First-principles data

Task: estimate the rev-vdW-DF2//r2SCAN+rVV10 result for atomic N adsorbed on α-cristobalite SiO2(101) with 2.4 OSiMe3 and 2.4 OH per nm² (surface coverage 0.61 /nm²) (remark: not checked against measurements; one of several forms of this termination; at best metastable, as a reacted form is lower in r2SCAN+rVV10).
Answer: adsorption energy (negative if bound) -0.15 eV and adsorption energy (against half a free N2 molecule) 5.01 eV

Q: What does HSE06-D3//r2SCAN+rVV10 give for Hf(OtBu)4 adsorbed on hydroxylated monoclinic HfO2(-111), with 2.3 terminal OH and 2.3 bridging OH per nm² (coverage 0.57 per nm², intact) (remark: not checked against measurements)?
A: The adsorption energy (negative if bound) is -3.15 eV.

Task: estimate the r2SCAN+rVV10//rev-vdW-DF2 result for N2H4(ads) on O-precovered Mo(110) with an O areal density of 8.0 × 10^14 cm⁻² (simulation cell of 1.12 nm² in the surface plane) (remark: the same calculation in rev-vdW-DF2 missed its lab check on clean surfaces).
Answer: adsorption energy (negative if bound) -1.87 eV and change in adsorption energy from the clean surface (positive if weaker) 0.01 eV

Task: estimate the RPBE//rev-vdW-DF2 result for Ru(CO)4(ads) on O-precovered Ru(0001) with an O areal density of 7.9 × 10^14 cm⁻² (simulation cell of 1.02 nm² in the surface plane) (remark: the same calculation in rev-vdW-DF2 missed its lab check on clean surfaces).
Answer: adsorption energy (negative if bound) -0.89 eV